Calculated properties

With DFT (r2SCAN), we obtain for Au2In3(0001) (P63/mmc) (thickness t = 6.6 Å) a surface energy γ of 0.61 J/m2.
Calculations on YNbSi(100) (I4/mmm) (thickness t = 7.9 Å) with DFT (r2SCAN) yield a mean nearest-neighbor separation of 2.747 Å, a distance between the top and bottom atomic planes of the slab of 6.028 Å and a shortest nearest-neighbor distance of 2.637 Å.
With DFT (PBEsol), we obtain for NbRu5Si4(101) (P4/mmm) (thickness t = 8.6 Å) (remark: doubtful) a density of states within about 0.2 eV of the Fermi energy of 0.559 states/eV per atom.
With DFT (r2SCAN), we obtain for FrCuF3 (I4/mcm) an optical reflectivity at a wavelength of 589 nm of 2.821 %, a n at 589 nm of 1.048, an imaginary refractive index (589 nm) of 0.345, a n at 193 nm of 1.707 and an imaginary refractive index (193 nm) of 0.070.
With r2SCAN+rVV10, we obtain for Ni2Se3(10-11) (R-3c) (thickness t = 7.5 Å) a density of states within about 0.2 eV of the Fermi energy of 0.666 states/eV per atom.
With SOGGA, we obtain for Mg15Rh3CuHg2 (C2/m) an atomic volume of 19.5 Å^3/atom.
Calculations on Hf5TaC6(010) (C2/m) (thickness t = 4.9 Å) with PET-OMAD-S (machine-learned potential) yield a surface energy γ of 3.76 J/m2.
Calculations on Sn2Ge3Se4Te(010) (Cm) (thickness t = 6.1 Å) with HISS+SOC yield a VBM depth below vacuum of 5.16 eV.